Simulation summary

[PBE0-D3(BJ)//ωB97X-D3(BJ)] gas-phase dissociative ionization e⁻ + Mg(NMe2)(OH) → Mg(OH) + NMe2⁺ (rearranged) + 2 e⁻ (remark: not checked against measurements): thermochemical threshold at 0 K = 8.52 eV
[ωB97M-V//ωB97X-D3(BJ)] dissociative electron attachment to gas-phase Co(CF3)(CO)3 producing Co(CO)3⁻ and CF3 (remark: not checked against measurements; far from the other functionals; the double hybrid and the other functionals disagree; a ground state's spin is unsure): thermochemical threshold at 0 K = 0.80 eV